## Mg4Cu4As3P (I4mm)
rMS-RPBEl results
atomic volume: 16.3 Å3/atom